DFT results

Bi3Sc6TeSe2 in #12
functional: hybrid DFT (HSE06)
computed band gap: 0.00 eV